First-principles data

Task: estimate the optB88-vdW result for tetragonal ordered Ba₀.₅Ca₁.₅Ag₂SeTeF₂ in I4mm (remark: doubtful: it includes the strain energy of another functional's geometry).
Answer: E_mix (ref. Ba₂Ag₂SeTeF₂ and Ca₂Ag₂SeTeF₂, both P4mm) 12.26 meV per atom

Task: estimate the GAM result for BaCaAg2SeTeF2 in Imm2 (remark: doubtful: it includes the strain energy of another functional's geometry).
Answer: E_mix (ref. Ba₂Ag₂SeTeF₂ and Ca₂Ag₂SeTeF₂, both P4mm) 11.64 meV per atom